Computed values

Within r2SCAN+rVV10, C4H12CaO10 (P-1) is found to have an average QTAIM atomic volume of Ca of 11.6 Å³, an average QTAIM atomic volume of H of 2.5 Å³, an average QTAIM atomic volume of C of 5.5 Å³ and an average QTAIM atomic volume of O of 16.4 Å³. Ca12Ag6In (Im-3) was studied in r²SCAN, where its average QTAIM atomic volume of Ca equals 19.3 Å³, its average QTAIM atomic volume of Ag equals 45.9 Å³ and its average QTAIM atomic volume of In equals 74.4 Å³.